DFT results

Task: estimate the DFT-LDA result for W$_2$Rh [Fd-3m].
Answer: average DOS within approximately ±0.2 eV of the Fermi level 0.712 states/eV per atom

Q: What does HSE03 give for ZnPd2Cu [Fm-3m] (-1.6% biaxial strain in the (110) plane)?
A: The average DOS within approximately ±0.2 eV of the Fermi level is 0.127 states/eV per atom, the total energy per atom referenced to zero strain is 6.182 meV per atom and the mean in-plane stress (negative in compression) is -4.691 GPa.

Q: What does HSE06+D3(BJ) give for WVS2Se2 [P-6m2]?
A: The average volume per atom is 17.7 Å³/atom.

Q: What does r²SCAN give for CdZnSeTe [P3m1] (-4.5% (0001) biaxial strain, out-of-plane dimension fixed) (remark: without LO-TO splitting)?
A: The highest-frequency Γ mode without LO–TO splitting is 247 cm^-1.